crystal & space group & theory & remark & E_form [eV/atom] \\
\hline
Sn4AgAuCu4 & No. 6 & vdW-DF-cx & doubtful: it includes the strain energy of another functional's geometry & 0.02 \\
BaSrHf2O6 & R3m & DFT-PBEsol & doubtful & -3.49 \\
VBiBa2O6 & No. 87 & DFT-PBEsol & - & -2.39 \\
InSc5Y2N8 & No. 123 & DFT-PBEsol & - & -1.66 \\
Al3In3PAs5 & No. 156 & PET-OMAD-S (machine-learned potential) & - & -0.30 \\
NbBiCa2O6 & No. 123 & DFT-PBEsol & doubtful: it includes the strain energy of another functional's geometry & -2.19 \\
CoFe2Pd & No. 156 & MACE-MPA-0 (machine-learned potential) & - & 0.10 \\
SnAuAg2 & No. 216 & MACE-MPA-0 (machine-learned potential) & - & -0.04 \\
NbSi2O6 & No. 21 & DFT-r2SCAN & doubtful: it includes the strain energy of another functional's geometry & -2.71 \\
Nb2CaBaO6 & No. 123 & DFT-PBE & doubtful: it includes the strain energy of another functional's geometry & -2.78 \\
PtTe & No. 166 & DFT-PBE & doubtful: it includes the strain energy of another functional's geometry & -0.32 \\
antiperovskite SnSr3O & No. 221 & DFT-PBEsol & - & -1.57 \\
Zr2NbCN2 & Pm & MACE-MPA-0 (machine-learned potential) & - & -0.93 \\
gallium orthoniobate & No. 14 & LAK & doubtful: it includes the strain energy of another functional's geometry & -2.37 \\
Zn2Cd2S3Se & No. 160 & SevenNet-0+D3(BJ) (machine-learned potential) & - & -0.70 \\
PtMn2O6 & No. 136 & PBE+U & - & -1.51 \\